First-principles data

When the reaction RuO4 → RuO3* + O* at a full inhibitor layer of (dimethylamino)dimethyl(octyl)silane (bound by SiMe2(nOct)(NMe2) → SiC12H28N* + ½ H2; 1.9 per nm²) on clean (0001) surface of ruthenium (supercell area of 1.57 nm²) is calculated with rev-vdW-DF2//r2SCAN+rVV10 (remark: not checked against measurements; an unconfirmed saddle), the apparent activation energy relative to the separated reactants is -4.64 eV and the inhibitor-induced shift in transition-state energy (inhibited minus uninhibited surface, each at its best site) is -0.10 eV.